First-principles data

When the tetragonal P42/nmc phase of ZrO2 with 12.5% of its cations replaced by Si atoms clustered on adjacent sites (no applied stress or strain, modeled with a Zr28Si4O64 cell) is calculated with r2SCAN+rVV10 (remark: this method missed its lab check; the monoclinic phase is strongly distorted; the tetragonal cell is distorted, and is tetragonal only on average), the energy difference from the monoclinic phase, E − E_monoclinic is -42.6 meV per formula unit.
We ran HSE06 on r2SCAN+rVV10 geometries on non-polar orthorhombic (Pbcn) ZrO2 with Sn on 37.5% of the cation sites (stress-free, one quasi-random Zr20Sn12O64 cell) (remark: not checked against measurements; the monoclinic phase is strongly distorted) and found that its energy difference from the monoclinic phase, E − E_monoclinic is -16.5 meV per formula unit.